Relaxed structures from a DFT study of these cases:
- H2O adsorbed on a full inhibitor layer of butylphosphonic acid (bound by BuPO3H2 → PC4H10O3* + ½ H2; 5.4 per nm²) on bare Co(0001)
- the reaction C4H10O3P* + H2O → BuPO3H2 + OH* at a full inhibitor layer of butylphosphonic acid (bound by BuPO3H2 → PC4H10O3* + ½ H2; 5.4 per nm²) on bare Co(0001)

They can include metastable forms and reference structures, such as a clean host or a free molecule. Learned potentials proposed many of the starting structures, and made any amorphous part.

A slab (C32Co112H82O25P8, net moment 202 μB), relaxed in r2SCAN+rVV10 with the first 56 atoms held:
259
Lattice="13.0347 0 0 -6.5174 11.2884 0 0 0 30" pbc="T T F"
Co 3.724 0.537 6
Co 10.242 0.537 6
Co -0.466 1.344 6
Co 6.052 1.344 6
Co 1.862 2.15 6
Co 8.38 2.15 6
Co 4.19 2.957 6
Co 10.707 2.957 6
Co 0 3.763 6
Co 6.517 3.763 6
Co 2.328 4.569 6
Co 8.845 4.569 6
Co -1.862 5.375 6
Co 4.655 5.375 6
Co 0.465 6.182 6
Co 6.983 6.182 6
Co -3.724 6.988 6
Co 2.793 6.988 6
Co -1.397 7.794 6
Co 5.121 7.794 6
Co 0.931 8.601 6
Co 7.448 8.601 6
Co -3.259 9.407 6
Co 3.259 9.407 6
Co -0.931 10.213 6
Co 5.586 10.213 6
Co -5.121 11.02 6
Co 1.397 11.02 6
Co 5.121 0.269 8.001
Co 11.638 0.269 8.001
Co 0.931 1.075 8.001
Co 7.448 1.075 8.001
Co 3.259 1.881 8.001
Co 9.776 1.881 8.001
Co -0.931 2.688 8.001
Co 5.586 2.688 8.001
Co 1.397 3.494 8.001
Co 7.914 3.494 8.001
Co 3.724 4.3 8.001
Co 10.242 4.3 8.001
Co -0.465 5.107 8.001
Co 6.052 5.107 8.001
Co 1.862 5.913 8.001
Co 8.38 5.913 8.001
Co -2.328 6.719 8.001
Co 4.19 6.719 8.001
Co 0 7.526 8.001
Co 6.517 7.526 8.001
Co -4.19 8.332 8.001
Co 2.328 8.332 8.001
Co -1.862 9.138 8.001
Co 4.655 9.138 8.001
Co 0.466 9.945 8.001
Co 6.983 9.945 8.001
Co -3.724 10.751 8.001
Co 2.793 10.751 8.001
Co 10.256 0.533 10.032
Co -0.461 1.366 10.022
Co 6.065 1.356 10.022
Co 1.88 2.19 10.034
Co 8.39 2.186 10.025
Co 6.546 3.771 10.048
Co 7.003 6.179 10.023
Co -3.733 7.006 10.04
Co 2.808 6.994 10.04
Co -1.385 7.825 10.038
Co 5.117 7.814 10.036
Co 3.718 0.533 10.073
Co 4.204 2.987 10.061
Co 10.738 2.985 10.067
Co 0.02 3.783 10.129
Co 2.329 4.575 10.08
Co 8.869 4.575 10.11
Co -1.848 5.368 10.071
Co 4.65 5.37 10.06
Co 0.453 6.183 10.081
Co 0.94 8.626 10.074
Co 7.484 8.628 10.059
Co -3.226 9.426 10.133
Co 3.282 9.418 10.071
Co -0.906 10.219 10.082
Co 5.615 10.204 10.078
Co -5.087 11.014 10.076
Co 1.422 11.006 10.065
Co 5.158 0.323 11.943
Co 11.675 0.273 11.923
Co 0.973 1.104 11.875
Co 7.481 1.084 11.89
Co 9.771 1.875 11.882
Co 6.05 5.116 11.941
Co -2.328 6.738 11.883
Co 6.534 7.552 11.864
Co 3.295 1.915 11.965
Co -0.957 2.64 12.028
Co 5.585 2.7 11.967
Co 8.362 5.915 11.989
Co 1.878 5.955 11.971
Co 4.259 6.708 11.978
Co 0.039 7.558 11.987
Co -4.182 8.35 12.048
Co 2.349 8.317 11.957
Co 4.648 9.11 12.044
Co 2.854 10.783 12.024
Co 7.883 3.447 12.07
Co 1.368 3.48 12.096
Co 3.667 4.323 12.052
Co 10.238 4.296 12.092
Co -0.504 5.128 12.093
Co -1.798 9.136 12.061
Co 0.496 10.013 12.085
Co 6.993 9.987 12.055
Co -3.702 10.785 12.145
O 4.674 1.64 13.554
O 1.337 7.168 13.622
O 5.498 6.064 13.687
O -1.001 1.952 13.998
O 1.269 3.05 14.038
O 8.077 5.847 13.998
O 6.704 10.33 14.035
O 2.91 11.239 13.961
O 10.151 4.23 14.051
O 3.687 4.404 14.135
O -4.153 8.416 14.087
O -1.655 8.793 14.059
O 4.683 8.823 14.111
O 0.603 10.21 14.114
O 7.907 3.029 14.174
O -0.538 5.628 14.216
O -3.523 11.196 14.157
H 7.323 6.398 14.265
H 8.894 6.165 14.433
P 4.093 0.786 14.722
H 6.68 3.673 14.724
P 4.896 5.111 14.743
H -1.849 6.235 14.722
H 0.803 0.231 14.849
H 10.712 1.942 14.848
H 2.372 4.883 14.783
P 0.689 6.353 14.769
P -2.829 8.271 14.841
H 3.398 8.947 14.822
P 1.916 10.508 14.848
H -0.622 10.757 14.795
P 0.223 2.318 14.858
P 9.192 3.442 14.919
H 7.719 8.308 14.852
P 5.875 9.373 14.889
O -2.649 6.722 15.137
O 5.947 4.11 15.299
O 1.74 5.393 15.39
O 6.809 8.203 15.362
O 2.562 9.172 15.362
O -1.27 11.271 15.391
O 0.831 1.016 15.477
O 9.951 2.181 15.462
H 2.848 2.519 15.757
H 3.722 6.794 15.906
H -0.357 8.163 15.894
H -0.963 3.972 16.04
H 7.462 0.984 16.063
C 3.634 1.844 16.093
H 4.616 10.962 16.082
H 8.158 5.16 16.209
C 4.484 6.067 16.198
C 0.309 7.357 16.202
H 4.528 2.452 16.264
C -0.227 3.224 16.344
H -3.685 9.883 16.273
C 8.076 0.128 16.352
C 8.818 4.327 16.446
H 5.392 6.631 16.431
C 5.362 10.22 16.385
H 1.259 7.83 16.453
C -3.082 8.993 16.465
H 0.67 3.779 16.63
H 9.03 0.536 16.69
H 6.24 10.788 16.702
H 9.772 4.762 16.766
H -2.125 9.353 16.849
H 8.393 7.589 17.034
H 3.201 4.6 17.131
H -0.007 10.132 17.124
H 2.371 0.475 17.179
H 11.433 1.806 17.236
H 7.285 3.025 17.227
H -1.183 6.113 17.171
H 3.973 8.813 17.27
C 3.25 1.095 17.369
C 4.029 5.255 17.409
C -0.218 6.574 17.407
C -0.723 2.386 17.523
C -3.78 8.089 17.486
C 0.898 10.628 17.48
C 8.201 3.512 17.576
H 0.471 5.757 17.638
C 4.865 9.375 17.554
H 4.063 0.422 17.662
H 4.847 4.608 17.742
H 0.05 1.667 17.812
H -3.098 7.296 17.809
H 5.634 8.644 17.828
H 1.578 9.841 17.824
H 8.886 2.717 17.888
H 2.161 2.744 18.206
H 2.815 6.846 18.174
H 6.402 1.055 18.265
H -4.945 9.675 18.336
H -1.803 4.019 18.409
H 7.214 5.222 18.406
H -1.017 8.306 18.401
H 3.823 11.023 18.448
C 2.94 2.04 18.521
C 3.588 6.164 18.549
C 7.056 0.26 18.641
C -0.362 7.462 18.637
H 3.824 2.649 18.741
C -1.069 3.266 18.718
C -4.256 8.897 18.688
C 7.867 4.414 18.759
H 4.429 6.798 18.847
C 4.549 10.261 18.755
H 0.613 7.902 18.875
H 7.966 0.761 18.993
H -0.177 3.825 19.022
H 5.454 10.809 19.042
H 8.786 4.903 19.108
H -3.404 9.43 19.128
H 7.225 7.53 19.334
H 2.184 4.811 19.501
H -1.079 10.381 19.493
H 1.592 0.716 19.585
H 10.511 1.944 19.636
H 6.268 3.211 19.593
H -1.87 6.265 19.641
C 8.094 8.049 19.749
H 3.086 8.964 19.696
C 2.49 1.31 19.778
C 3.059 5.412 19.762
C -0.138 10.842 19.806
C 11.422 2.486 19.906
C 7.2 3.684 19.916
C -0.902 6.727 19.855
C 4.006 9.496 19.953
H 3.265 0.625 20.133
H 8.771 7.288 20.145
H 3.814 4.734 20.169
H -0.223 5.931 20.17
H 0.496 10.05 20.214
H -0.886 1.751 20.262
H 7.846 2.898 20.314
H 4.725 8.755 20.309
H 6.154 0.252 20.615
H 2.263 2.008 20.587
H 2.766 6.102 20.557
H 7.75 8.659 20.586
H 11.181 3.148 20.741
H 6.962 4.368 20.733
H -1.036 7.406 20.699
H 3.782 10.17 20.783

A slab (C32Co112H82O25P8, net moment 202 μB), relaxed in r2SCAN+rVV10 with the first 56 atoms held:
259
Lattice="13.0347 0 0 -6.5174 11.2884 0 0 0 30" pbc="T T F"
Co 3.724 0.537 6
Co 10.242 0.537 6
Co -0.466 1.344 6
Co 6.052 1.344 6
Co 1.862 2.15 6
Co 8.38 2.15 6
Co 4.19 2.957 6
Co 10.707 2.957 6
Co 0 3.763 6
Co 6.517 3.763 6
Co 2.328 4.569 6
Co 8.845 4.569 6
Co -1.862 5.375 6
Co 4.655 5.375 6
Co 0.465 6.182 6
Co 6.983 6.182 6
Co -3.724 6.988 6
Co 2.793 6.988 6
Co -1.397 7.794 6
Co 5.121 7.794 6
Co 0.931 8.601 6
Co 7.448 8.601 6
Co -3.259 9.407 6
Co 3.259 9.407 6
Co -0.931 10.213 6
Co 5.586 10.213 6
Co -5.121 11.02 6
Co 1.397 11.02 6
Co 5.121 0.269 8.001
Co 11.638 0.269 8.001
Co 0.931 1.075 8.001
Co 7.448 1.075 8.001
Co 3.259 1.881 8.001
Co 9.776 1.881 8.001
Co -0.931 2.688 8.001
Co 5.586 2.688 8.001
Co 1.397 3.494 8.001
Co 7.914 3.494 8.001
Co 3.724 4.3 8.001
Co 10.242 4.3 8.001
Co -0.465 5.107 8.001
Co 6.052 5.107 8.001
Co 1.862 5.913 8.001
Co 8.38 5.913 8.001
Co -2.328 6.719 8.001
Co 4.19 6.719 8.001
Co 0 7.526 8.001
Co 6.517 7.526 8.001
Co -4.19 8.332 8.001
Co 2.328 8.332 8.001
Co -1.862 9.138 8.001
Co 4.655 9.138 8.001
Co 0.466 9.945 8.001
Co 6.983 9.945 8.001
Co -3.724 10.751 8.001
Co 2.793 10.751 8.001
Co 10.257 0.534 10.032
Co -0.46 1.366 10.022
Co 6.064 1.355 10.022
Co 1.879 2.19 10.034
Co 8.39 2.185 10.026
Co 6.547 3.768 10.048
Co 7.001 6.178 10.017
Co -3.733 7.006 10.044
Co 2.808 6.997 10.042
Co -1.384 7.827 10.041
Co 5.119 7.816 10.034
Co 3.717 0.532 10.073
Co 4.204 2.986 10.062
Co 10.737 2.983 10.066
Co 0.018 3.784 10.127
Co 2.327 4.575 10.078
Co 8.87 4.572 10.102
Co -1.847 5.369 10.073
Co 4.646 5.37 10.051
Co 0.453 6.184 10.081
Co 0.944 8.627 10.075
Co 7.489 8.631 10.059
Co -3.224 9.426 10.141
Co 3.284 9.418 10.072
Co -0.906 10.217 10.086
Co 5.617 10.204 10.082
Co -5.087 11.014 10.078
Co 1.422 11.005 10.062
Co 5.154 0.321 11.945
Co 11.676 0.274 11.925
Co 0.972 1.104 11.877
Co 7.48 1.084 11.888
Co 9.768 1.878 11.886
Co 6.033 5.11 11.925
Co -2.326 6.741 11.885
Co 6.541 7.555 11.856
Co 3.292 1.913 11.966
Co -0.961 2.643 12.027
Co 5.584 2.695 11.97
Co 3.664 4.321 12.047
Co 8.356 5.903 11.978
Co 1.883 5.957 11.969
Co 4.261 6.708 11.968
Co 0.043 7.562 11.987
Co 2.35 8.32 11.965
Co 2.857 10.785 12.018
Co 7.883 3.45 12.072
Co 1.365 3.479 12.093
Co 10.243 4.308 12.087
Co -0.494 5.135 12.097
Co -4.175 8.347 12.06
Co -1.801 9.137 12.078
Co 4.652 9.108 12.051
Co 0.496 10.016 12.084
Co 6.997 9.985 12.065
Co -3.704 10.782 12.146
O 4.652 1.633 13.555
O 1.371 7.179 13.619
O 5.495 6.024 13.722
O 9.421 0.003 13.947
O -1.018 1.96 13.997
O 1.256 3.051 14.031
O 10.184 4.291 14.034
O 8.033 5.902 13.976
O 6.716 10.325 14.05
O 3.676 4.374 14.136
H 7.077 6.115 14.08
O -4.125 8.307 14.147
O -1.656 8.804 14.072
O 4.688 8.83 14.123
O 0.6 10.252 14.103
O 7.913 3.134 14.163
O -0.501 5.632 14.188
H 8.514 6.715 14.23
O -3.537 11.18 14.162
P 4.072 0.78 14.726
H 6.694 3.665 14.742
H 10.677 1.997 14.849
H 2.37 4.86 14.778
P 4.875 5.068 14.771
H -1.841 6.234 14.775
P 0.714 6.357 14.761
H 3.392 8.986 14.816
P 1.911 10.558 14.837
H -0.633 10.772 14.798
H 0.799 0.243 14.855
P 0.206 2.328 14.854
P 9.202 3.546 14.91
P -2.784 8.254 14.906
P 5.861 9.402 14.914
H 7.673 8.302 14.962
O 5.927 4.065 15.317
O -2.526 6.757 15.302
O 1.756 5.389 15.385
O 2.56 9.226 15.354
O -1.283 11.278 15.397
O 0.814 1.029 15.48
O 9.928 2.265 15.462
O 6.78 8.246 15.453
H 2.825 2.517 15.756
H 3.721 6.774 15.922
H -0.318 8.168 15.908
H 7.443 1.034 16.039
H -0.973 3.996 16.026
C 3.608 1.841 16.095
H 4.568 10.999 16.073
H 8.171 5.264 16.18
C 4.474 6.039 16.218
C 0.355 7.363 16.2
C 8.066 0.185 16.335
H 4.505 2.446 16.267
C -0.241 3.245 16.334
H -3.7 9.903 16.269
C 8.824 4.43 16.431
H 5.392 6.593 16.438
H 1.312 7.838 16.425
C 5.319 10.267 16.387
C -3.077 9.035 16.495
H 0.658 3.796 16.619
H 9.014 0.607 16.67
H 6.189 10.846 16.708
H 9.773 4.87 16.752
H -2.134 9.427 16.881
H 8.435 7.595 17.08
H 0.003 10.164 17.109
H 2.341 0.481 17.19
H 11.411 1.837 17.232
H 7.309 3.095 17.206
H 3.171 4.608 17.175
H -1.096 6.106 17.209
H 3.939 8.849 17.271
C 3.221 1.099 17.376
C 4.018 5.244 17.439
C -0.138 6.588 17.423
C -0.743 2.417 17.518
C -3.764 8.138 17.53
C 0.894 10.685 17.466
C 8.21 3.607 17.558
C 4.825 9.419 17.557
H 4.032 0.427 17.674
H 0.573 5.789 17.657
H 0.027 1.698 17.815
H 4.826 4.579 17.762
H 5.6 8.695 17.832
H 1.587 9.916 17.824
H 8.91 2.83 17.883
H -3.062 7.378 17.885
H 6.356 1.099 18.22
H 2.139 2.759 18.203
H 2.849 6.861 18.219
H -4.996 9.706 18.316
H -1.829 4.053 18.391
H 7.166 5.29 18.371
H -0.955 8.323 18.393
C 2.913 2.053 18.523
H 3.768 11.059 18.453
C 7.024 0.323 18.612
C 3.616 6.166 18.583
C -0.286 7.493 18.64
H 3.8 2.657 18.743
C -1.092 3.306 18.706
C 7.843 4.507 18.733
C -4.287 8.961 18.7
C 4.5 10.301 18.757
H 4.475 6.786 18.863
H 0.683 7.951 18.867
H 7.919 0.849 18.964
H -0.202 3.872 19.004
H 5.399 10.857 19.047
H 8.744 5.028 19.081
H -3.462 9.534 19.141
H 7.226 7.564 19.359
H -1.093 10.419 19.465
H 1.558 0.738 19.591
H 10.495 1.985 19.636
H 6.281 3.257 19.571
H 2.21 4.833 19.559
H -1.778 6.299 19.669
H 3.048 8.988 19.694
C 2.457 1.332 19.783
C 3.095 5.426 19.806
C 8.073 8.119 19.773
C -0.164 10.903 19.78
C 11.404 2.533 19.9
C 7.196 3.764 19.892
C -0.811 6.769 19.871
C 3.963 9.528 19.953
H 3.229 0.648 20.146
H 3.848 4.74 20.204
H -0.125 5.981 20.19
H 8.767 7.388 20.196
H 0.484 10.129 20.2
H -0.901 1.803 20.261
H 7.867 3.002 20.298
H 4.69 8.791 20.305
H 6.108 0.317 20.58
H 2.228 2.036 20.586
H 2.821 6.121 20.603
H 7.7 8.739 20.59
H 11.161 3.201 20.73
H 6.933 4.445 20.705
H -0.943 7.457 20.709
H 3.733 10.195 20.786

A slab (C32Co112H80O24P8, net moment 202.1 μB), relaxed in r2SCAN+rVV10 with the first 56 atoms held:
256
Lattice="13.0347 0 0 -6.5174 11.2884 0 0 0 30" pbc="T T F"
Co 3.724 0.537 6
Co 10.242 0.537 6
Co -0.466 1.344 6
Co 6.052 1.344 6
Co 1.862 2.15 6
Co 8.38 2.15 6
Co 4.19 2.957 6
Co 10.707 2.957 6
Co 0 3.763 6
Co 6.517 3.763 6
Co 2.328 4.569 6
Co 8.845 4.569 6
Co -1.862 5.375 6
Co 4.655 5.375 6
Co 0.465 6.182 6
Co 6.983 6.182 6
Co -3.724 6.988 6
Co 2.793 6.988 6
Co -1.397 7.794 6
Co 5.121 7.794 6
Co 0.931 8.601 6
Co 7.448 8.601 6
Co -3.259 9.407 6
Co 3.259 9.407 6
Co -0.931 10.213 6
Co 5.586 10.213 6
Co -5.121 11.02 6
Co 1.397 11.02 6
Co 5.121 0.269 8.001
Co 11.638 0.269 8.001
Co 0.931 1.075 8.001
Co 7.448 1.075 8.001
Co 3.259 1.881 8.001
Co 9.776 1.881 8.001
Co -0.931 2.688 8.001
Co 5.586 2.688 8.001
Co 1.397 3.494 8.001
Co 7.914 3.494 8.001
Co 3.724 4.3 8.001
Co 10.242 4.3 8.001
Co -0.465 5.107 8.001
Co 6.052 5.107 8.001
Co 1.862 5.913 8.001
Co 8.38 5.913 8.001
Co -2.328 6.719 8.001
Co 4.19 6.719 8.001
Co 0 7.526 8.001
Co 6.517 7.526 8.001
Co -4.19 8.332 8.001
Co 2.328 8.332 8.001
Co -1.862 9.138 8.001
Co 4.655 9.138 8.001
Co 0.466 9.945 8.001
Co 6.983 9.945 8.001
Co -3.724 10.751 8.001
Co 2.793 10.751 8.001
Co 10.252 0.538 10.028
Co -0.461 1.371 10.023
Co 6.061 1.356 10.022
Co 1.878 2.19 10.034
Co 8.389 2.183 10.027
Co 6.992 6.183 10.028
Co -3.719 7.015 10.023
Co 2.802 7 10.022
Co -1.381 7.834 10.034
Co 5.13 7.827 10.027
Co 3.71 0.537 10.081
Co 4.199 2.985 10.073
Co 10.741 2.983 10.07
Co 0.026 3.784 10.133
Co 6.542 3.776 10.067
Co 2.344 4.574 10.084
Co 8.871 4.563 10.079
Co -1.838 5.37 10.074
Co 4.674 5.36 10.06
Co 0.452 6.182 10.082
Co 0.94 8.629 10.074
Co 7.482 8.627 10.07
Co -3.233 9.428 10.134
Co 3.283 9.42 10.068
Co -0.914 10.218 10.084
Co 5.613 10.207 10.079
Co -5.097 11.014 10.073
Co 1.415 11.004 10.06
Co 11.67 0.27 11.911
Co 0.963 1.109 11.878
Co 7.476 1.086 11.887
Co 9.774 1.881 11.894
Co 8.411 5.914 11.911
Co 4.218 6.73 11.888
Co -2.296 6.754 11.878
Co 6.514 7.524 11.895
Co 5.144 0.318 11.953
Co 3.295 1.925 11.994
Co -0.958 2.658 12.041
Co 5.591 2.694 11.964
Co 6.103 5.144 12.005
Co 1.884 5.962 11.954
Co 0.037 7.569 11.995
Co -4.216 8.301 12.041
Co 2.332 8.338 11.964
Co 2.846 10.787 12.005
Co 1.401 3.492 12.088
Co 7.899 3.46 12.057
Co 10.243 4.33 12.067
Co 3.726 4.371 12.078
Co -0.474 5.118 12.127
Co -1.857 9.137 12.089
Co 4.642 9.104 12.056
Co 0.469 10.015 12.078
Co 6.985 9.975 12.066
Co -3.732 10.763 12.127
O 4.608 1.565 13.577
O 1.349 7.206 13.578
O 9.346 0.081 13.917
O 6.084 5.733 13.916
O -1.002 2.168 14.031
O 1.386 3 14.021
O -4.261 7.817 14.032
O -1.87 8.643 14.021
O 7.928 3.141 14.118
O 3.827 4.573 14.094
O 9.986 4.596 14.056
O -0.352 5.471 14.129
O 4.673 8.782 14.117
O 0.57 10.214 14.095
O 6.728 10.24 14.056
O -3.608 11.116 14.129
P 4.01 0.685 14.724
P 0.749 6.327 14.725
H 0.715 0.219 14.81
H 10.779 2.265 14.847
H 6.634 3.395 14.816
H 2.564 5.025 14.778
P 5.126 4.965 14.818
H -2.545 5.865 14.81
H 3.378 9.031 14.816
P 1.87 10.602 14.818
H -0.691 10.672 14.778
P 0.282 2.375 14.858
P 9.128 3.667 14.917
H 7.523 7.912 14.85
P -2.975 8.021 14.858
P 5.87 9.312 14.917
O 0.749 1.003 15.441
O 5.827 3.677 15.369
O 1.892 5.496 15.378
O -2.512 6.648 15.441
O 2.569 9.312 15.368
O -1.362 11.145 15.377
O 9.995 2.491 15.461
O 6.739 8.138 15.465
H 2.815 2.437 15.793
H -0.444 8.08 15.796
H 7.327 1.068 15.969
H 4.058 6.716 15.966
C 3.562 1.715 16.119
H -0.777 4.076 16.073
H 7.875 5.292 16.078
C 0.303 7.356 16.121
H -4.031 9.723 16.074
H 4.612 10.935 16.075
C 7.998 0.263 16.285
H 4.479 2.279 16.308
C 4.733 5.915 16.283
H 1.22 7.918 16.311
C -0.085 3.282 16.364
C 8.608 4.542 16.393
C -3.339 8.929 16.365
C 5.347 10.188 16.392
H 8.931 0.742 16.592
H 5.664 6.398 16.589
H 0.836 3.781 16.674
H 9.489 5.1 16.72
H -2.418 9.428 16.674
H 6.226 10.75 16.717
H 3.275 4.533 17.096
H 0.015 10.177 17.097
H 2.232 0.399 17.202
H 11.537 1.836 17.153
H -1.033 6.044 17.203
H 8.285 7.481 17.154
H 7.202 3.134 17.252
H 3.945 8.778 17.255
C 3.146 0.967 17.384
C 4.128 5.122 17.44
C -0.116 6.607 17.385
C 0.872 10.76 17.441
C -0.66 2.442 17.507
C -3.914 8.089 17.508
C 8.084 3.702 17.555
C 4.826 9.349 17.555
H 3.924 0.246 17.657
H 0.659 5.883 17.655
H 4.869 4.41 17.819
H 1.61 10.042 17.817
H 0.1 1.742 17.867
H 8.848 2.977 17.853
H -3.153 7.39 17.87
H 5.592 8.625 17.852
H 6.224 1.118 18.159
H 2.951 6.763 18.151
H 2.19 2.682 18.253
H -1.886 4.027 18.272
H -1.061 8.327 18.258
H -5.145 9.673 18.269
H 7.003 5.346 18.411
H 3.745 10.992 18.412
C 2.92 1.921 18.55
C 6.946 0.399 18.566
C 3.676 6.049 18.562
C -0.335 7.561 18.553
C -1.135 3.325 18.654
C 7.73 4.593 18.741
C -4.393 8.972 18.654
C 4.473 10.241 18.741
H 3.849 2.465 18.757
H 0.597 8.098 18.762
H 7.804 0.991 18.902
H 4.53 6.648 18.898
H -0.301 3.942 19.007
H 8.621 5.154 19.048
H -3.561 9.591 19.007
H 5.365 10.803 19.045
H 2.175 4.757 19.447
H 10.458 1.938 19.493
H 7.202 7.582 19.491
H -1.08 10.403 19.45
H 1.511 0.677 19.633
H 6.265 3.273 19.645
H -1.753 6.323 19.633
C 3.062 5.321 19.748
H 3.013 8.919 19.65
C 2.442 1.222 19.814
C 11.315 2.536 19.816
C -0.818 6.861 19.815
C 8.057 8.183 19.816
C -0.189 10.96 19.751
C 7.167 3.824 19.926
C 3.915 9.471 19.929
H 3.181 0.498 20.167
H -0.981 1.849 20.237
H 3.769 4.611 20.185
H -0.084 6.131 20.167
H -4.239 7.498 20.239
H 0.514 10.244 20.186
H 7.89 3.096 20.303
H 4.641 8.746 20.305
H 6.036 0.372 20.536
H 2.763 6.021 20.531
H 2.261 1.936 20.62
H 10.978 3.197 20.618
H -0.994 7.574 20.624
H 7.717 8.844 20.616
H 6.907 4.494 20.749
H 3.656 10.142 20.751
